Computed values

r2SCAN on r2SCAN+rVV10 geometries run on clean Ru(0001), B atom (in BCl2; bonded to 2 Cl, and to 3 Ru of the surface) of the adsorbed product of the step BCl3 → BCl2* + Cl*, surface concentration Γ = 0.99 nm⁻² (remark: the product may have lower forms) finished: Bader charge of B (ground state) = 0.91 e, Bader charge of B (with the core hole, counting its charge) = -0.14 e, adsorbate's gain of Bader electrons with the core hole (which overstates the charge transfer) = 1.32
r²SCAN run on hexagonal gallium mononitride, B(Ga)-Mg(Ga) complex, charge -1, atom: B with 4 N at 1.59 to 1.70 Å, part of the defect finished: Bader charge of B (ground state) = 2.17 e
r2SCAN on r2SCAN+rVV10 geometries run on β-Si3N4(0001) (6.0 NH2/nm², 6.0 NH/nm²), B atom (in BClH2N; bonded to N and Cl, and to N of the surface) of the adsorbed product of the step N-BCl2* + NH3 → N-BCl(NH2)* + HCl (earlier: BCl3 binds at N-H and loses Cl as HCl), surface concentration Γ = 0.67 nm⁻² (remark: the product may have lower forms) finished: Bader charge of B (ground state) = 2.19 e, Bader charge of B (with the core hole, counting its charge) = 1.29 e, adsorbate's gain of Bader electrons with the core hole (which overstates the charge transfer) = 0.72
r²SCAN run on c-boron nitride, Ti(B) defect, charge +1, atom: B with 4 N at 1.53 to 1.57 Å, 2.6 Å from the defect finished: Bader charge of B (ground state) = 2.20 e, change in the Bader charge of B (from the perfect crystal) = 0.01 e